Q: What does DFT (r2SCAN) give for CuC4N6 (P42/mnm)?
A: The theoretical band-gap energy is 1.29 eV.

Q: What does DFT (PBEsol) give for a neutral oxygen monovacancy (next to 6 Ba) in Ba4RhO6 (I4/mmm) (pure-element reservoirs, 33-atom supercell)?
A: The formation energy is 3.98 eV.

Task: estimate the hybrid DFT (HSE06) result for the (110) surface of Fe3Co2 (P4/mmm) (7.9 Å film).
Answer: magnetization M 2.55 μB/atom

Task: estimate the DFT (r2SCAN) result for Cu6InO8 (I4/mmm).
Answer: a-axis length 6.457 Å and cell length c 9.128 Å

Task: estimate the hybrid DFT (HSE06) result for Y2FeRu3As2P2 (C2).
Answer: E_f -0.93 eV atom⁻¹

Q: What does DFT (r2SCAN) give for Fe substituting for Sc in YScO3 (Pnma) (25% Fe) (remark: doubtful: two programs disagree under PBEsol)?
A: The total spin moment per cell is 5 Bohr magnetons and the maximum spin magnetic moment on a single atom is 4.051 Bohr magnetons.

Q: What does HSE12s give for a freestanding sheet of CaC12 (P6/mmm) (1L) (remark: doubtful)?
A: The WF is 3.53 eV.

Q: What does DFT (PBEsol) give for tin replacing zinc in Ca2Mg3Zn (R-3m) (1-in-4 replacement)?
A: The DOS within ~0.4 eV of EF is 0.619 states/eV per atom.

Task: estimate the rMS-RPBEl result for the (11-20) surface of CsNaPH (P3m1) (20.3 Å film).
Answer: conduction band minimum below the vacuum level 1.35 eV

Q: What does DFT (PBEsol) give for a neutral vanadium antisite on the tin site (10-fold site) in ZrV6Sn4 (C2/m) (calculated in a cell of 33 atoms) (remark: doubtful: it relaxed to a cell whose proportions differ from the given one's by over 8%)?
A: The DOS within ~0.4 eV of EF is 0.793 states/eV per atom.

Q: What does DFT (r2SCAN) give for a neutral scandium antisite on the hafnium site in Sc3Hf2ZrN6 (C2/m) (calculated in a cell of 36 atoms)?
A: The mean outward relaxation of the nearest neighbours around the defect is 0.018 Å and the largest host-atom relaxation distance is 0.021 Å.

Task: estimate the SOGGA result for a neutral selenium monovacancy (6-fold site) in Sb2Se (P-3m1) (Se-rich limit, 36-atom supercell) (remark: doubtful: it includes the strain energy of another functional's geometry).
Answer: formation energy 2.15 eV

Q: What does DSH give for bismuth replacing tellurium (site 2 of 2) in RbTe (P-62m) (1-in-18 replacement)?
A: The theoretical maximum gap around the Fermi energy is 1.779 eV, the theoretical HOMO-LUMO gap is 1.779 eV, the total spin moment per cell is 1 Bohr magnetons and the maximum spin magnetic moment on a single atom is 0.399 Bohr magnetons.

Task: estimate the DFT-LDA result for CaPtAl3 (Fmm2).
Answer: DOS within ~0.4 eV of EF 0.448 states/eV per atom

Q: What does r2SCAN+SOC give for a (11-20)-oriented surface of Ta2VC2 (R-3m) (thickness t = 7.7 Å) (remark: doubtful: it includes the strain energy of another functional's geometry)?
A: The surface energy per unit area is 3.57 J/m2.

Task: estimate the DFT (PBEsol) result for the (100) surface of BeZnGe2As4 (I-42m) (5.5 Å film) (remark: doubtful).
Answer: WF 4.65 eV

Q: What does HSE06@PBE give for a (1 0 0)-oriented surface of Cd3SSeTe (Imm2) (thickness t = 8.7 Å)?
A: The conduction band minimum below the vacuum level is 4.02 eV.

Q: What does DFT (r2SCAN) give for a (1 0 0)-oriented surface of MnZn2N3 (Cmc21) (thickness t = 9.4 Å) (remark: not the ground state)?
A: The maximum spin magnetic moment on a single atom is 1.725 Bohr magnetons.

Task: estimate the DFT (r2SCAN) result for a neutral B interstitial in RuRh2Al3 (P4/mmm) (24-atom cell).
Answer: DOS within ~0.4 eV of EF 0.235 states/eV per atom

Task: estimate the GAM result for selenium replacing antimony (next to 4 Al) in GaAl3Sb4 (Amm2) (1-in-16 replacement) (remark: doubtful: it includes the strain energy of another functional's geometry).
Answer: ΔE_sub 0.27 eV

Q: What does optB88-vdW give for a (0001)-oriented surface of Ru2Co (P-3m1) (thickness t = 18.9 Å) (remark: doubtful: it includes the strain energy of another functional's geometry)?
A: The surface energy per unit area is 2.63 J/m2.

Q: What does DFT-LDA give for AcLaTl2TeSe3 (Pm) (remark: doubtful: it includes the strain energy of another functional's geometry)?
A: The mixing enthalpy with respect to P2/m AcLaTl2Se4 and P2/m AcLaTl2Te4 is 3.277 meV atom⁻¹.

Q: What does r2SCAN+D3(BJ)-ATM+SOC give for a neutral silver monovacancy (site 3 of 4) in Ag9Zn2Al (P4/mmm) (pure-element reservoirs, 24-atom supercell)?
A: The formation energy is 0.77 eV.

Q: What does HISS give for a (0 1 0)-oriented surface of Na5InO4 (Pmmn) (thickness t = 3.8 Å)?
A: The theoretical band-gap energy is 2.62 eV.

Q: What does HSE06+D3(BJ) give for HfPt2SSe5 (P3m1)?
A: The theoretical HOMO-LUMO gap is 0.035 eV.

Task: estimate the DFT-LDA result for a sheet of SnHgSe2 (R3m) (1 layer) (remark: doubtful).
Answer: ionization potential (IP) 5.04 eV

Q: What does DFT (r2SCAN) give for a (0 1 0)-oriented surface of In4AlN5 (Cm) (thickness t = 5.1 Å)?
A: The surface energy per unit area is 1.68 J/m2.

Task: estimate the r2SCAN+rVV10 result for BaCdCr2O8 (I-4m2).
Answer: V/N 15.1 A^3/atom

Q: What does MS-B86bl give for phosphorus replacing sulfur in HfSn3S2Se6 (P2/m) (1-in-4 replacement)?
A: The total spin moment per cell is 0.926 Bohr magnetons and the maximum spin magnetic moment on a single atom is 0.266 Bohr magnetons.

Task: estimate the hybrid DFT (HSE06) result for a (1 0 0)-oriented surface of Ag2CuIn4 (C2/m) (thickness t = 11.9 Å).
Answer: DOS within ~0.2 eV of EF 0.294 states/eV per atom

Task: estimate the DFT (PBEsol) result for BeZnTe2 (P3m1).
Answer: elastic stiffness constant C13 26.78 GPa, elastic stiffness constant C33 121.2 GPa, elastic stiffness constant C44 25.04 GPa, VRH Poisson's ratio 0.266, longitudinal sound velocity vl (polycrystalline) 4.150 km/s and speed of sound (shear waves, polycrystal) 2.342 km/s

Q: What does OFR2 give for the (110) surface of AuAgIn (I4mm) (6.7 Å film) (remark: doubtful)?
A: The DOS within ~0.2 eV of EF is 0.369 states/eV per atom.